RPBE//rev-vdW-DF2 predicts that HCO adsorbate on Ru(0001) predosed with 2.9 tmm per square nanometre (1.02 nm² cell, tmm: trimethylenemethane) (remark: the same calculation in rev-vdW-DF2 missed its lab check on clean surfaces; an adsorbed state may be short-lived) has an energy of formation from CH$_4$(g), H$_2$O(g) and H$_2$(g) of 2.55 eV and an E$_{ads}$ − E$_{ads}$(clean surface), positive if weaker of 0.67 eV.